{"formula": "ordered Hf0.25Zr1.75S", "sg": "#164", "case": "middle impurity pair", "xc": "PBEsol", "density of states within about 0.4 eV of the Fermi level [states/eV per atom]": 0.579, "interaction energy of the pair (negative for attraction) [eV]": -0.003}